Computed values

r2SCAN gives Nb1 Ta5 (space group P3̄m1) (uniaxially strained by -1.5% along [0001]) an average strain perpendicular to the loading direction of 0.509 %.
PBEsol gives Ru2 Si4 Ti1 W1 (space group P2/m) a cell volume per atom of 13.8 A^3/atom.
r2SCAN predicts that Hf1 Mo1 N2 (space group P6̄m2) ((101̄0) biaxial strain, ε = -2.25%) has an electronic density of states near the Fermi level (within about 0.2 eV) of 0.363 states/eV per atom, a strain energy of 14.58 meV per atom and a mean in-plane normal stress in the tension-positive convention of -9.225 GPa.
r2SCAN+rVV10 predicts that Sc2 Se4 Sn1 (space group R3̄m) has a ρ of 4.939 g/cc, an average nearest-neighbor distance of 2.743 Å, an a-axis lattice constant of 3.958 Å and a Sc-site bond length averaged over the 6 nearest neighbours of 2.749 Å.